First-principles data

At the PBE level, GaAlNAs in R3m, #160 shows an a of 3.541 angstrom, a lattice constant c of 18.29 angstrom, a calculated density of 4.655 g/cm³, an average nearest-neighbor distance of 2.110 angstrom and a smallest interatomic separation of 1.997 angstrom.
At the r2SCAN+D4 level, SrTe2O6 in Cmcm, #63 shows a mean high-frequency relative permittivity of 4.109 and a zero-frequency electronic refractive index (directional average) of 2.027.
According to PET-OMat-S (machine-learned potential), HfTi5Cr2N8 in I4/mmm, #139 (remark: not the ground state) has a Hill-averaged shear modulus GH of 135.0 GPa, a VRH Young's modulus of 342.0 GPa, a frequency of the highest optical mode at Γ in the computed cell of 636.5 1/cm, an enthalpy of mixing ΔH_mix from the P4/mmm end members Ti3CrN4 and Hf3CrN4 of 10.17 meV per atom, a Poisson's ratio (Voigt–Reuss–Hill average) of 0.267 and a polycrystalline longitudinal elastic wave velocity vl of 7.939 km/s.
According to PBE, a neutral vacancy on the antimony sublattice (VSb) (site 6 of 8) in In3Ga5Sb8 in Pm, #6 (32-atom supercell) (remark: doubtful) has a cell spin magnetic moment of 0.335 Bohr magnetons and a largest single-site spin moment (m_max) of 0.031 Bohr magnetons.